| Formula | Space group | Functional | Electronic density of states near the Fermi level (within about 0.4 eV) [states/eV per atom] |
|---|---|---|---|
| PtAgCu2 | P4/mmm | r2SCAN | 0.374 |